Computed values

PBEsol ΔSCF on r2SCAN+rVV10 geometries run on clean α-Al2O3(0001) slab, surface Al atom (bonded to 3 O, and to Cl of the adsorbate; 0.4 Å above the adsorbate-free surface's top heavy atom; Al-O 1.71 to 1.81 Å, Al-adsorbate Cl 2.23 Å) beside intact adsorbed SnCl4, coverage 0.73 per nm² (remark: its lab check passed, but had no case like this; partly dissociated, with a bond stretched by over 18%; its calibration, in a metal, may not carry over; at best metastable, as a reacted form is lower) finished: Al 2p3/2 BE (vs. E_vac of the adsorbate-free surface, one-point calibration to experiment) = 78.69 eV
HSE06 ΔSCF on r2SCAN+rVV10 geometries run on (0001) surface of α-quartz (SiO2) with 9.7 geminal silanol groups per nm², Al atom (in C2H6Al; bonded to 2 C, and to 2 O of the surface) of the adsorbed product of the step O-H* + AlMe3 → O-AlMe2* + CH4, coverage 0.70 per nm² (remark: its lab check passed, but had no case like this; its calibration, in a metal, may not carry over; the product may have lower forms) finished: Al 2p3/2 BE (vs. E_vac of the adsorbate-free surface, one-point calibration to experiment) = 78.68 eV
r2SCAN ΔSCF on r2SCAN+rVV10 geometries run on pristine Al(111), surface Al atom (bonded to 9 Al, and to F of the adsorbate; 0.3 Å above the adsorbate-free surface's top heavy atom; one of 3 alike) beside intact adsorbed MoF6, coverage 0.91 per nm² (remark: its lab check passed, but had no case like this; at best metastable, as a reacted form is lower) finished: Al 2p3/2 core-level binding energy relative to E_F (calibrated against one experimental peak) = 73.16 eV, binding energy offset of the aluminum 2p3/2 photoemission peak from the substrate's own peak = 0.51 eV, Al 2p3/2 XPS shift due to initial-state effects, measured from the substrate's own peak = 0.35 eV, Al 2p3/2 final-state shift vs. the substrate line = 0.16 eV
PBEsol ΔSCF on r2SCAN+rVV10 geometries run on Si0.5Ge0.5(100), with OH on each dimer's Si and H on its Ge, on alternate sides of the row, Al atom (in C2H6Al; bonded to 2 C, and to O of the surface) of the adsorbed product of the step O-H* + AlMe3 → O-AlMe2* + CH4, coverage 0.82 per nm² (remark: its lab check passed, but had no case like this; one random arrangement of the alloy; its calibration, in a metal, may not carry over; the product may have lower forms) finished: Al 2p3/2 BE (vs. E_vac of the adsorbate-free surface, one-point calibration to experiment) = 78.47 eV
PBEsol ΔSCF on r2SCAN+rVV10 geometries run on hydroxylated hexagonal La2O3(0001) (10.0 OH/nm²), Al atom (in C4H10Al; bonded to 2 C, and to 2 O of the surface) of the adsorbed product of the step O-H* + AlEt3 → O-AlEt2* + C2H6, coverage 0.83 per nm² (remark: its lab check passed, but had no case like this; one of several forms of this termination; the surface is metastable, as it has a lower form; its calibration, in a metal, may not carry over; the product may have lower forms; a little less sure, as it converged slowly) finished: Al 2p3/2 BE (vs. E_vac of the adsorbate-free surface, one-point calibration to experiment) = 76.15 eV
r2SCAN ΔSCF on r2SCAN+rVV10 geometries run on hydroxylated β-Ga2O3(010), with 5.8 terminal OH and 5.8 bridging OH per nm², Al atom (in AlCl2; bonded to 2 Cl, and to 3 O of the surface) of the adsorbed product of the step O-H* + AlCl3 → O-AlCl2* + HCl, coverage 0.73 per nm² (remark: its lab check passed, but had no case like this; its calibration, in a metal, may not carry over; the product may have lower forms) finished: Al 2p3/2 BE (vs. E_vac of the adsorbate-free surface, one-point calibration to experiment) = 79.83 eV